At the r2SCAN level, a (010)-oriented surface of Co₂Ho₃Ge₃ [No. 63] (2 Ho termination above 2 Ge) shows a directionally averaged tensile surface stress of 1.2 N/m. According to r2SCAN, a (100)-oriented surface of Ga₂RhRu [No. 225] (a half-occupied layer of Ga termination above RuRh) has a directionally averaged tensile surface stress of 0.8 N/m.